First-principles data

HfO2: monoclinic HfO2 with 1 Al and 1 H added, and 1 Hf and 2 O removed, structure 96b598 by our DFT code (PBEsol) -> energy from the start -3.12 eV
PbBi2Nb2O9 in I4/mmm by G0W0 from r2SCAN -> theoretical band gap by G0W0 2.56 eV; vs measured: PbBi2Nb2O9 (Cmc21): optical gap 2.88 eV
Mo7N12Ta in Cm by r²SCAN -> density 8.37 g/cm³, energy above competing phases 68 meV/atom, cohesive energy 5.80 eV/atom, states at Fermi level 0.12 per eV per atom
ZIF with beryllium centers, hydrogen at ring sites 4 and 5, and fluorine at site 2 by r2SCAN-D4 -> stiffness under even strain 10.2 GPa, density 0.986 g/cm³
Li5Pt2(010) surface in Cmmm by PBE -> surface energy 0.55 J/m2
YBi3O4Cl4 in Pmm2 by r2SCAN+D4 -> volume 18.5 Å³/atom
H–Si2Ge1–H film at sheet carrier density p_s = 2.0×10¹³ cm⁻² by our DFT code (LDA, charged gate) -> Stark shift of the gap -84 meV
ScCoGa5 in P4/mmm, interstitial H by r²SCAN -> binding energy of one added H atom -0.70 eV, volume that one added H atom takes up 3.3 Å³, change of the cell's net moment with one H atom added 0.00 μB
SrGeF6 in R-3m by r2SCAN+U ΔSCF, scaled to measurement -> estimated energy of Eu²⁺'s lowest 4f-5d absorption 3.93 eV
Cl6Li2Pb in C2 by r2SCAN+rVV10 -> density 3.42 g/cm³, cohesive energy 3.01 eV/atom
CeHN3Th(11-22) surface in P3m1 by r2SCAN+rVV10 (remark: may be polar) -> surface energy 1.18 J/m2
BaCeO3 in Pnma by HSE06 -> theoretical band gap 4.13 eV; vs measured: band gap 3.2 eV (perovskite)
beryllium-doped GaSe with a dopant concentration of 10^17.55 cm⁻³, grown at 800 °C and anion share 1 by VASP (PBEsol) (remark: in holes, at the solubility limit) -> log10 of the doping limit per cm³ 17.55
Si: the Si(001) surface with 1 Cl and 2 F added, and 1 Si removed, structure 557da7 by r²SCAN -> energy from the start -0.83 eV
I6K5NaO18 in P1 by G0W0 with spin-orbit coupling -> theoretical band gap 5.35 eV
gamma′-AlPt3(111) surface by PBE -> work function 5.08 eV
BaSb2Sc3(001) surface in P4/nmm by PBE -> surface energy 0.14 J/m2
H2Li3Pd2 in I4/mmm by r²SCAN -> volume 10.5 Å³/atom
ZnSiSb2 in I-42d by HSE06 -> theoretical least direct gap 1.30 eV
As4BrNaO6 in P6/mmm by HSE06 -> theoretical band gap 4.26 eV
surface of Si–CH2–Si dimers terminated by H (left) and CH3 (right), strained by +0.5 percent by r2SCAN ΔSCF with a full core hole -> Si 2p shift of the right atom 0.61 eV
AlGaS3 in C2/m by HSE06+D3 -> theoretical least direct gap 2.84 eV, density 3.51 g/cm³, energy above competing phases 17 meV/atom
AcPd(111) surface in Cmcm by r2SCAN+rVV10 -> surface energy 0.96 J/m2
BaC6La2 in Fmmm by the learned potential PET-MAD, at its own relaxed structure and not DFT's -> volume in a learned potential, at its own relaxed structure 18.66 Å³ per atom, formation energy in a learned potential, at its own relaxed structures -0.195 eV per atom, energy above rivals in a learned potential, at its own relaxed structures 64 meV per atom
Al2As3K3(100) surface in F-43m by r2SCAN+rVV10 -> ionization energy 3.04 eV
BiF6KPb in P-6 by r²SCAN -> net moment 0.00 μB/atom
GeHfO6Sn in P312 by r²SCAN -> net moment 0.00 μB/atom
SiTe6Zn4 in P-421m, interstitial hydrogen atom by the study of a defect (r2SCAN+rVV10, against HSE06's band edges) -> defect's formation energy in mid-gap, under the growth that favours it 1.72 eV, formation energy of interstitial H⁺ at the valence-band top 0.81 eV
CuNi2S4 in Fd-3m, (100) surface, no spin by PBE -> surface energy 0.50 J/m2
Au–AlAs–GaAs(110) heterostructure with 3 atomic planes of AlAs by our DFT code (PBE) -> electron barrier 1.17 eV, log10 of the density of mid-gap states 13.18 per eV and cm², work of separation 1.52 J/m²
S4TaTi in C2/m by r2SCAN+rVV10 -> barrier to sliding 2.76 meV/Å²
D022 InPd3(112) surface by r2SCAN+rVV10 -> work function 4.84 eV